Computed values

formula  system  method  remark  core-level Zn 2p binding-energy shift (relative to its element's mean in the defect-free film) [eV]
amorphous phase of In-Ga-Zn-O with 1:3:2 cation stoichiometry  Zn atom (with a share of the trapped electrons; neighbours O at 1.94 and 1.98 Å; nearest metal Ga at 2.43 Å; 1.22 Å from the defect) at an O vacancy holding one H (charge -1; as H on metal; the missing O was bonded to 2 Ga and 1 Zn; nearest metals Zn at 1.2 Å, Ga at 1.8 Å, Ga at 2.2 Å, Zn at 3.1 Å and Zn at 3.6 Å)  LAK ΔSCF on r2SCAN geometries  not checked against measurements; a learned potential made the glass; metals trap two of the electrons, and in HSE06 such forms are almost never as stable as charge +1; includes a lasting rearrangement of the glass; without the cell's charged background, about 0.2 eV higher per unit of positive charge  0.27
amorphous InGaZnO₄ quenched at 270 K/ps  Zn atom (with a share of the trapped electrons; neighbours O at 1.96, 2.03 and 2.26 Å; nearest metal Zn at 2.76 Å; 1.49 Å from the defect) at an O vacancy (charge 0; the missing O was bonded to 2 In and 2 Zn; nearest metals Zn at 1.5 Å, Zn at 1.9 Å, In at 1.9 Å, In at 2.4 Å and Ga at 3.5 Å)  HSE06 ΔSCF on r2SCAN geometries  not checked against measurements; a learned potential made the glass  0.18
amorphous phase of In-Ga-Zn-O with 2:1:3 cation stoichiometry  Zn atom (neighbours O at 1.93, 1.99, 2.14 and 2.36 Å; H at 1.77 Å; nearest metal Zn at 2.88 Å; 1.77 Å from the defect) at an O vacancy holding one H (charge +1; as H on metal; the missing O was bonded to 2 In and 1 Zn; nearest metals Zn at 1.8 Å, In at 2.0 Å, In at 2.3 Å, In at 3.3 Å and Zn at 3.5 Å)  HSE06 ΔSCF on r2SCAN geometries  not checked against measurements; a learned potential made the glass; without the cell's charged background, about 0.2 eV higher per unit of positive charge  0.31
amorphous phase of In-Ga-Zn-O with 5:1:6 cation stoichiometry  Zn atom (neighbours O at 1.95, 1.98 and 2.08 Å; H at 1.75 Å; nearest metal Zn at 2.80 Å; 1.75 Å from the defect) at interstitial H (charge -1; as H on metal; nearest metals Zn at 1.7 Å, Zn at 1.8 Å, Zn at 2.7 Å, Zn at 3.1 Å and Zn at 3.2 Å)  HSE06 ΔSCF on r2SCAN geometries  not checked against measurements; a learned potential made the glass; usually not the lowest form at this charge; without the cell's charged background, about 0.2 eV higher per unit of positive charge  0.03
amorphous phase of In-Ga-Zn-O with 3:1:2 cation stoichiometry  Zn atom (neighbours O at 1.88, 1.97, 1.98 and 2.05 Å; nearest metal Zn at 2.78 Å), non-defective cell, melt-quench realization 2  LAK ΔSCF on r2SCAN geometries  not checked against measurements; a learned potential made the glass  -0.06
amorphous In-Ga-Zn oxide (In:Ga:Zn = 2:2:1)  Zn atom (neighbours O at 1.94, 1.97, 2.00 and 2.00 Å; nearest metal Ga at 3.05 Å; 2.59 Å from the defect) at interstitial H (charge +1; as a hydroxyl; nearest metals Zn at 2.4 Å, In at 2.4 Å, Zn at 2.6 Å, Ga at 2.7 Å and Zn at 2.9 Å)  r2SCAN ΔSCF  not checked against measurements; a learned potential made the glass; without the cell's charged background, about 0.2 eV higher per unit of positive charge  0.27
amorphous Ga-Zn oxide (Ga:Zn = 1:5)  Zn atom (with a share of the trapped electrons; neighbours O at 1.99, 1.99 and 2.04 Å; nearest metal Ga at 2.41 Å; 4.89 Å from the defect) at an O vacancy holding one H (charge -1; as H on metal; the missing O was bonded to 1 Ga and 2 Zn; nearest metals Zn at 1.8 Å, Zn at 2.1 Å, Zn at 2.7 Å, Zn at 2.7 Å and Ga at 2.9 Å)  HSE06 ΔSCF on r2SCAN geometries  not checked against measurements; a learned potential made the glass; metals trap two of the electrons, and in HSE06 such forms are almost never as stable as charge +1; without the cell's charged background, about 0.2 eV higher per unit of positive charge  -0.07
amorphous phase of In-Ga-Zn-O with 4:2:3 cation stoichiometry  Zn atom (neighbours O at 1.80, 1.87 and 1.97 Å; nearest metal In at 2.99 Å), non-defective cell, melt-quench realization 1  HSE06 ΔSCF on r2SCAN geometries  not checked against measurements; a learned potential made the glass  0.83